Computed values

* Sc2C (P-3m1), (11-20) slab, slab thickness = 9.9 Å: SOGGA (remark: doubtful: it includes the strain energy of another functional's geometry) γ_surf 1.75 J m-2
* UCdO4 (Cmmm), (010) surface, 14.1 Å film: DFT-r2SCAN γ_surf 0.41 J m-2
* LaNi2In (R-3m), (11-20) slab, slab thickness = 11.1 Å: DFT-r2SCAN γ_surf 1.21 J m-2
* Pd2Au3Sn2 (C2/m), (010) surface, 3.5 Å film: HSE12s (remark: doubtful: it includes the strain energy of another functional's geometry) γ_surf 0.94 J m-2
* YCuO3 (Pbcm), (010) surface, 18.2 Å film: MACE-MPA-0 (machine-learned potential) γ_surf 1.06 J m-2
* SrYCuSe3 (P2_1/m), (010) slab, slab thickness = 8.1 Å: PET-OMat-S (machine-learned potential) γ_surf 0.61 J m-2
* Ir8Cu (I4/mmm), (110) slab, slab thickness = 17.2 Å: PET-OMAD-S (machine-learned potential) γ_surf 3.04 J m-2
* Li2EuGeS4 (I-42m), (100) slab, slab thickness = 13.0 Å: DFT-HSE06 (remark: doubtful: it includes the strain energy of another functional's geometry) γ_surf 0.41 J m-2
* Rh3Zn2Sb (P-3m1), (11-20) slab, slab thickness = 4.3 Å: DFT-HSE06 (remark: doubtful: it includes the strain energy of another functional's geometry) γ_surf 1.46 J m-2
* MoZn3 (Pm-3m), (111) slab, slab thickness = 4.4 Å: DFT-r2SCAN γ_surf 1.80 J m-2
* Mg3TaPd4 (P4/mmm), (110) surface, 10.3 Å film: HSE12s (remark: doubtful: it includes the strain energy of another functional's geometry) γ_surf 1.34 J m-2
* SrAu3Sn2 (C2/m), (110) surface, 9.2 Å film: DFT-PBEsol γ_surf 0.72 J m-2